Computed values

Compound, Symmetry, Case, Theory, Remark, Formation energy E_f [eV]
ordered CaPt2Ga1.5Al0.5, P-4m2, "neutral native calcium interstitial, 30-atom cell, chemical potentials of the pure elements", SevenNet-l3i5 (machine-learned potential), -, 2.00
YRuGa, P-6m2, "neutral ruthenium vacancy, 36-atom cell, chemical potentials of the pure elements", SevenNet-l3i5 (machine-learned potential), -, 0.14
CaWO4, C2/c, "neutral oxygen vacancy, 24-atom cell, chemical potentials of the pure elements", r²SCAN, -, 5.73
NiCu2Zn3, P-3m1, "neutral antisite nickel on the zinc sublattice (next to 5 Cu and 3 Ni), 36-atom cell, chemical potentials of the pure elements", r²SCAN+rVV10, doubtful, 0.53
Y2PtNiC, P4/mmm, "neutral platinum vacancy, 30-atom cell, chemical potentials of the pure elements", PBEsol, -, 2.04
Hf3ZrO, P1, "neutral zirconium vacancy (12-fold site), 30-atom cell, chemical potentials of the pure elements", HSE06, doubtful: it includes the strain energy of another functional's geometry, 3.21
Sn5STe4, C2/m, "neutral Sn vacancy (site 2 of 3), 30-atom cell, from the pure elements", PBEsol, -, 0.78
Mg2CdSn3O6, Cm, "neutral oxygen vacancy (site 3 of 3), 48-atom cell, chemical potentials of the pure elements", rev-vdW-DF2, doubtful: it includes the strain energy of another functional's geometry, 4.36
Sr2Rh4Sn3Sb, P-4m2, "neutral Sb-on-Rh antisite (site 2 of 3), 30-atom cell, from the pure elements", PBEsol, -, 1.07
YFe4Ni8, C2/m, "neutral Ni vacancy (14-fold site), 26-atom cell, from the pure elements", PBEsol, doubtful: it relaxed to a cell whose proportions differ from the given one's by over 8%, 1.89
Cd2Sn3ZnO6, Cm, "neutral copper interstitial, 24-atom cell, chemical potentials of the pure elements", MACE-MPA-0+D3(BJ) (machine-learned potential), -, 1.05
Rh5PtAl6, Cmmm, "neutral aluminum vacancy (next to 6 Al, 2 Pt and 6 Rh), 36-atom cell, chemical potentials of the pure elements", MACE-MPA-0 (machine-learned potential), -, 2.04
RuCuZn2, C2/m, "neutral oxygen interstitial, 36-atom cell, chemical potentials of the pure elements", r²SCAN, -, -0.43
W4MoO12, I4/mmm, "neutral tungsten vacancy, 34-atom cell, chemical potentials of the pure elements", r²SCAN, doubtful, -2.41
ordered LiMg0.5Zn0.5N, R3m, "neutral zinc vacancy, 24-atom cell, chemical potentials of the pure elements", LDA, doubtful: it includes the strain energy of another functional's geometry, 2.93
Cu2InAlS2Se2, C2, "neutral Cu vacancy (site 1 of 2), 32-atom cell, from the pure elements", LDA, doubtful: it includes the strain energy of another functional's geometry, 0.82
CaFe2Al3, Cmcm, "neutral antisite aluminum on the iron sublattice, 24-atom cell, chemical potentials of the pure elements", WC, doubtful: it includes the strain energy of another functional's geometry, -0.17
Al7As5Sb2, I-4m2, "neutral antimony vacancy, 28-atom cell, chemical potentials of the pure elements", rev-vdW-DF2, doubtful: it includes the strain energy of another functional's geometry, 2.93
SrPt2O6, P-31m, "neutral native platinum interstitial, 27-atom cell, chemical potentials of the pure elements", MACE-MPA-0 (machine-learned potential), -, -0.63
ordered In0.25Ga0.75As0.5Sb0.5, Cmm2, "neutral antisite arsenic on the antimony sublattice, 32-atom cell, chemical potentials of the pure elements", PBEsol, -, -0.38
TaIrZn2, I-4m2, "neutral Ta-on-Ir antisite, 32-atom cell, from the pure elements", r²SCAN+rVV10, -, 3.29
Tl3In2I5, C2/m, "neutral In-on-Tl antisite (site 2 of 2), 30-atom cell, from the pure elements", PET-OMAD-S (machine-learned potential), -, 0.39
Sr2Rh3PdGe4, P-4m2, "neutral Ge vacancy (site 2 of 3), 30-atom cell, from the pure elements", PBEsol, -, 1.80
Hf2Co12Si7, P-6, "neutral cobalt vacancy (9-fold site), 42-atom cell, chemical potentials of the pure elements", r²SCAN, "doubtful: the cells may be in different spin or electronic states, so their differences needn't come from the stated change", 1.42
CaPd6In6, C2/m, "neutral antisite indium on the palladium sublattice (site 1 of 2), 26-atom cell, chemical potentials of the pure elements", PBEsol, -, 0.81
Y5SiSe4, I4/m, "neutral yttrium vacancy (next to 5 Se and 1 Si), 30-atom cell, chemical potentials of the pure elements", r²SCAN, -, 1.74
ordered ScGa2.5Al0.5, Pbam, "neutral scandium vacancy, 32-atom cell, chemical potentials of the pure elements", r²SCAN+SOC, doubtful: it includes the strain energy of another functional's geometry, 2.21
Zr4Sn2CN, P-3m1, "neutral antisite tin on the zirconium sublattice (next to 3 C), 32-atom cell, chemical potentials of the pure elements", PBEsol, -, 4.13
WPdNi6, P4/mmm, "neutral Pd vacancy, 32-atom cell, from the pure elements", r²SCAN, doubtful: the reference from which the result counts may be unsound, 1.52
Ag3TaSSe3, R3m, "neutral sulfur vacancy, 32-atom cell, chemical potentials of the pure elements", r²SCAN, -, 2.58
Se2S, P21, "neutral Se vacancy (site 2 of 2), 48-atom cell, S-rich", PBEsol+D3(BJ), doubtful: it includes the strain energy of another functional's geometry, 1.56
Ti6PtTe2, P-62m, "neutral titanium vacancy (11-fold site), 27-atom cell, chemical potentials of the pure elements", optB88-vdW, doubtful: it includes the strain energy of another functional's geometry, 1.01